Computed values

Formula; Space group; Case; Functional; Remark; top zone-centre optical mode [cm⁻¹]
GeSi2; I41/amd, no. 141; -; DFT-r2SCAN; without LO-TO splitting; 490
CsAuMgTe2; Cmme, no. 67; (010) biaxial strain, ε∥ = +3%, ε⊥ = 0; DFT-PBEsol; without LO-TO splitting; 270
ordered Sr0.5Ca0.5I2; P2/m, no. 10; (100) plane strained biaxially by -2%; r2SCAN+D3(BJ); without LO-TO splitting; 199
Ru3Zn2Si; Cmmm, no. 65; fixed Ru3Al2Si cell; DFT-r2SCAN; without LO-TO splitting; 389